Crystal & Symmetry & Case & Theory & Remark & Result \\
\hline
rutile SnO2 & P42/mnm & Pt on Sn's site, neutral, 1e20 defects/cm³ & r2SCAN + T-matrix and Boltzmann transport & this method missed its lab check & κ$_{lat}$ perpendicular to c at 300 K 36.2 W/(m K); c-axis lattice thermal conductivity κ$_L$ at 300 K 53.0 W/(m K) \\
4H-SiC & P63mc & F on C's site, 4H polytype, hexagonal (h) C site, charge -1, F relaxed off the site, no free-carrier scattering, 1e20 defects/cm³, averaged over directions & PBEsol (partly with r2SCAN force constants) + T-matrix and Boltzmann transport & the same calculation in r2SCAN missed its lab check on dopants that give free carriers; the defect's scattering is probably a little low; from a small supercell, whose images affect the defect strongly & LTC at 300 K with the defect modelled solely by changes in interatomic force constants 153 W/(m K) \\
ZnInGaO$_4$ & R3m & Mg$_{Ga}$, ordered approximant, -1 charged defect, excl. free-carrier scattering, directional avg. & r2SCAN + T-matrix and Boltzmann transport & this method missed its lab check on dopants that give free carriers; the defect's scattering is probably a little low; the real, disordered material conducts heat much less well & lattice thermal conductivity (LTC) with 1 × 10^17 defects/cm^3 at T = 300 K 24.8 W/(m K); lattice thermal conductivity κ$_L$ (300 K, 1e18 defects/cm³) 24.8 W/(m K); phononic thermal conductivity at 300 K with 1 × 10¹⁹ defects per cubic centimetre 24.7 W/(m K); κ$_{ph}$ (T = 300 K, N$_{def}$ = 1 × 10²⁰ cm⁻³) 23.8 W/(m K); κ$_{lat}$(300 K) at a defect concentration of 1×10²¹ cm⁻³ 19.0 W/(m K) \\
GaP & - & As$_{Ga}$, with 1 × 10²⁰ cm⁻³ of charge-neutral defects & r2SCAN + T-matrix and Boltzmann transport & this method missed its lab check & phonon thermal conductivity k$_{ph}$ at 300 K for a Casimir length of 20 nm 5.77 W/(m K); phonon thermal conductivity k$_{ph}$ at 300 K for a Casimir length of 100 nm 10.9 W/(m K); phonon thermal conductivity k$_{ph}$ at 300 K for a Casimir length of 1000 nm 16.5 W/(m K) \\
beta-Ga$_2$O$_3$ & C2/m & S$_{O}$, 3-coordinated O site shared by two Ga octahedra, 1×10²⁰ uncharged defects per cm³, orientational average & HSE06 (partly with r2SCAN force constants) + T-matrix and Boltzmann transport & the same calculation in r2SCAN missed its lab check & κ$_L$ (300 K, defect mass perturbation only) 16.1 W/(m K); LTC at 300 K with the defect modelled solely by changes in interatomic force constants 15.2 W/(m K) \\
α-Al$_2$O$_3$ & R$\bar{3}$c & Ce$_{Al}$, q = +1, defect density 1×10²⁰ cm⁻³, without phonon-carrier scattering, orientational average & HSE06 (partly with r2SCAN force constants) + T-matrix and Boltzmann transport & the same calculation in r2SCAN missed its lab check on dopants that give free carriers; the defect's scattering is probably a little low; may not be converged in the phonon mesh & phonon thermal conductivity k$_{ph}$ at 300 K for a Casimir length of 20 nm 10.2 W/(m K); phonon thermal conductivity k$_{ph}$ at 300 K for a Casimir length of 100 nm 15.0 W/(m K); phonon thermal conductivity k$_{ph}$ at 300 K for a Casimir length of 1000 nm 20.4 W/(m K) \\
c-BN & - & Zn$_{i}$, charge state +2, free-carrier scattering neglected & r2SCAN + T-matrix and Boltzmann transport & this method missed its lab check on dopants that give free carriers; the defect's scattering is probably a little low; rough, as it's largely extrapolated to long waves & κ$_{lat}$(300 K) at a defect concentration of 1×10²¹ cm⁻³ 74.6 W/(m K) \\
InP & - & Cu$_{In}$, defect charge -2, concentration 1e20 cm⁻³, carrier-phonon scattering not included & r2SCAN + T-matrix and Boltzmann transport & this method missed its lab check on dopants that give free carriers; the defect's scattering is probably a little low; the change in the bonds probably reaches beyond the atoms calculated & phonon thermal conductivity k$_{ph}$ at 300 K for a Casimir length of 20 nm 4.22 W/(m K); phonon thermal conductivity k$_{ph}$ at 300 K for a Casimir length of 100 nm 10.3 W/(m K); phonon thermal conductivity k$_{ph}$ at 300 K for a Casimir length of 1000 nm 23.3 W/(m K) \\
InAs & - & H$_{As}$, 1E20 defects/cm3 of charge +2, H shifted off its lattice site (interstitial-like, adjacent vacancy), phonon scattering by carriers not included & PBEsol (partly with r2SCAN force constants) + T-matrix and Boltzmann transport & the same calculation in r2SCAN missed its lab check on dopants that give free carriers; the defect's scattering is probably a little low; the host's gap nearly or wholly closes in this functional & LTC at 300 K with the defect modelled solely by changes in interatomic force constants 7.09 W/(m K) \\
monoclinic HfO2 & P21/c & Na on Hf's site, charge -3, no free-carrier scattering, averaged over directions & r2SCAN + T-matrix and Boltzmann transport & this method missed its lab check on dopants that give free carriers; the defect's scattering is probably a little low; the host's anharmonic force constants fit less well than usual & lattice thermal conductivity (LTC) with 1 × 10^17 defects/cm^3 at T = 300 K 13.0 W/(m K); lattice thermal conductivity κ$_L$ (300 K, 1e18 defects/cm³) 13.0 W/(m K); phononic thermal conductivity at 300 K with 1 × 10¹⁹ defects per cubic centimetre 12.7 W/(m K); κ$_{ph}$ (T = 300 K, N$_{def}$ = 1 × 10²⁰ cm⁻³) 10.3 W/(m K); κ$_{lat}$(300 K) at a defect concentration of 1×10²¹ cm⁻³ 5.26 W/(m K) \\
AlSb & - & Ga$_{Al}$, with 1 × 10²⁰ cm⁻³ of charge-neutral defects & r2SCAN + T-matrix and Boltzmann transport & this method missed its lab check & phonon thermal conductivity k$_{ph}$ at 300 K for a Casimir length of 20 nm 5.79 W/(m K); phonon thermal conductivity k$_{ph}$ at 300 K for a Casimir length of 100 nm 14.7 W/(m K); phonon thermal conductivity k$_{ph}$ at 300 K for a Casimir length of 1000 nm 30.8 W/(m K) \\
beta-Si$_3$N$_4$ & - & Be$_{Si}$, q = -2, defect density 1×10²⁰ cm⁻³, without phonon-carrier scattering, orientational average & r2SCAN + T-matrix and Boltzmann transport & this method missed its lab check on dopants that give free carriers; the defect's scattering is probably a little low; the change in the bonds probably reaches beyond the atoms calculated; this method makes the pure crystal's conductivity far too high & LTC at 300 K with the defect modelled solely by changes in interatomic force constants 144 W/(m K) \\
diamond-cubic Ge & Fd-3m & V on Ge's site, charge -1, 2 unpaired electrons, no free-carrier scattering & PBEsol (partly with r2SCAN force constants) + T-matrix and Boltzmann transport & the same calculation in r2SCAN missed its lab check on dopants that give free carriers; leaves out scattering by the defect's spin or reorientation; from a small supercell, whose images affect the defect strongly; the host's gap nearly or wholly closes in this functional & lattice thermal conductivity (LTC) with 1 × 10^17 defects/cm^3 at T = 300 K 49.8 W/(m K); lattice thermal conductivity κ$_L$ (300 K, 1e18 defects/cm³) 49.1 W/(m K); phononic thermal conductivity at 300 K with 1 × 10¹⁹ defects per cubic centimetre 44.3 W/(m K); κ$_{ph}$ (T = 300 K, N$_{def}$ = 1 × 10²⁰ cm⁻³) 29.9 W/(m K); κ$_{lat}$(300 K) at a defect concentration of 1×10²¹ cm⁻³ 13.3 W/(m K) \\
diamond (C) & - & Te$_{C}$, charge state -1, 1 unpaired electron, off-center Te, free-carrier scattering neglected, defect concentration 1×10²⁰ cm⁻³ & HSE06 (partly with r2SCAN force constants) + T-matrix and Boltzmann transport & the same calculation in r2SCAN missed its lab check on dopants that give free carriers; leaves out scattering by the defect's spin or reorientation; from a small supercell, whose images affect the defect strongly & phonon thermal conductivity k$_{ph}$ at 300 K for a Casimir length of 20 nm 55.1 W/(m K); phonon thermal conductivity k$_{ph}$ at 300 K for a Casimir length of 100 nm 122 W/(m K); phonon thermal conductivity k$_{ph}$ at 300 K for a Casimir length of 1000 nm 187 W/(m K) \\
AlN & - & Au$_{Al}$, defect charge -2, concentration 1e20 cm⁻³, carrier-phonon scattering not included & r2SCAN + T-matrix and Boltzmann transport & this method missed its lab check on dopants that give free carriers; the defect's scattering is probably a little low; may not be converged in the phonon mesh; rough, as an atom is too loosely held to be harmonic & κ$_{lat}$ perpendicular to c at 300 K 123 W/(m K); c-axis lattice thermal conductivity κ$_L$ at 300 K 123 W/(m K) \\
zinc-blende GeSi & F-43m & Ca on Ge's site, ordered model, charge -2, Ca relaxed off the site, no free-carrier scattering, 1e20 defects/cm³ & HSE06 (partly with r2SCAN force constants) + T-matrix and Boltzmann transport & the same calculation in r2SCAN missed its lab check on dopants that give free carriers; from a small supercell, whose images affect the defect strongly; the real, disordered material conducts heat much less well & κ$_L$ (300 K, defect mass perturbation only) 106 W/(m K); LTC at 300 K with the defect modelled solely by changes in interatomic force constants 31.2 W/(m K) \\
Si & - & I$_{Si}$, charge state +1, free-carrier scattering neglected & PBEsol (partly with r2SCAN force constants) + T-matrix and Boltzmann transport & the same calculation in r2SCAN missed its lab check on dopants that give free carriers; rough, as it's largely extrapolated to long waves; rough, as its electronic state depends on the k-points & κ$_{lat}$(300 K) at a defect concentration of 1×10²¹ cm⁻³ 15.2 W/(m K) \\
bixbyite In$_2$O$_3$ & Ia$\bar{3}$ & S$_{O}$, charge state q = 0 & PBEsol (partly with r2SCAN force constants) + T-matrix and Boltzmann transport & the same calculation in r2SCAN missed its lab check & lattice thermal conductivity (LTC) with 1 × 10^17 defects/cm^3 at T = 300 K 12.8 W/(m K); lattice thermal conductivity κ$_L$ (300 K, 1e18 defects/cm³) 12.8 W/(m K); phononic thermal conductivity at 300 K with 1 × 10¹⁹ defects per cubic centimetre 12.6 W/(m K); κ$_{ph}$ (T = 300 K, N$_{def}$ = 1 × 10²⁰ cm⁻³) 11.5 W/(m K); κ$_{lat}$(300 K) at a defect concentration of 1×10²¹ cm⁻³ 7.92 W/(m K) \\
bromellite (BeO) & - & Ge$_{Be}$, uncharged defects, mean over crystal directions & HSE06 (partly with r2SCAN force constants) + T-matrix and Boltzmann transport & the same calculation in r2SCAN missed its lab check & lattice thermal conductivity (LTC) with 1 × 10^17 defects/cm^3 at T = 300 K 381 W/(m K); lattice thermal conductivity κ$_L$ (300 K, 1e18 defects/cm³) 370 W/(m K); phononic thermal conductivity at 300 K with 1 × 10¹⁹ defects per cubic centimetre 301 W/(m K); κ$_{ph}$ (T = 300 K, N$_{def}$ = 1 × 10²⁰ cm⁻³) 126 W/(m K); κ$_{lat}$(300 K) at a defect concentration of 1×10²¹ cm⁻³ 26.9 W/(m K) \\
MgO & - & Au$_{Mg}$, q = +1, 2 unpaired spins, without phonon-carrier scattering & PBEsol (partly with r2SCAN force constants) + T-matrix and Boltzmann transport & the same calculation in r2SCAN missed its lab check on dopants that give free carriers; the defect's scattering is probably a little low; leaves out scattering by the defect's spin or reorientation & lattice thermal conductivity (LTC) with 1 × 10^17 defects/cm^3 at T = 300 K 54.2 W/(m K); lattice thermal conductivity κ$_L$ (300 K, 1e18 defects/cm³) 53.8 W/(m K); phononic thermal conductivity at 300 K with 1 × 10¹⁹ defects per cubic centimetre 50.6 W/(m K); κ$_{ph}$ (T = 300 K, N$_{def}$ = 1 × 10²⁰ cm⁻³) 37.3 W/(m K); κ$_{lat}$(300 K) at a defect concentration of 1×10²¹ cm⁻³ 14.5 W/(m K) \\
GaN & - & F$_{i}$, defect charge -1, concentration 1e20 cm⁻³, carrier-phonon scattering not included & r2SCAN + T-matrix and Boltzmann transport & this method missed its lab check on dopants that give free carriers; the defect's scattering is probably a little low & κ$_{lat}$ perpendicular to c at 300 K 163 W/(m K); c-axis lattice thermal conductivity κ$_L$ at 300 K 162 W/(m K) \\
GaAs & - & Sb$_{Ga}$, defect charge +2, concentration 1e20 cm⁻³, carrier-phonon scattering not included & r2SCAN + T-matrix and Boltzmann transport & this method missed its lab check on dopants that give free carriers; the defect's scattering is probably a little low; the change in the bonds probably reaches beyond the atoms calculated & LTC at 300 K with the defect modelled solely by changes in interatomic force constants 36.5 W/(m K) \\
cubic BAs & F-43m & interstitial O, neutral & HSE06 (partly with r2SCAN force constants) + T-matrix and Boltzmann transport & the same calculation in r2SCAN missed its lab check; from a small supercell, whose images affect the defect strongly; rough, as an atom is too loosely held to be harmonic & lattice thermal conductivity (LTC) with 1 × 10^17 defects/cm^3 at T = 300 K 1600 W/(m K); lattice thermal conductivity κ$_L$ (300 K, 1e18 defects/cm³) 1440 W/(m K); phononic thermal conductivity at 300 K with 1 × 10¹⁹ defects per cubic centimetre 778 W/(m K); κ$_{ph}$ (T = 300 K, N$_{def}$ = 1 × 10²⁰ cm⁻³) 227 W/(m K); κ$_{lat}$(300 K) at a defect concentration of 1×10²¹ cm⁻³ 81.4 W/(m K) \\
AlAs & - & Ge$_{Al}$, defect charge +1, concentration 1e20 cm⁻³, carrier-phonon scattering not included & r2SCAN + T-matrix and Boltzmann transport & this method missed its lab check on dopants that give free carriers & κ$_L$ (300 K, defect mass perturbation only) 60.9 W/(m K) \\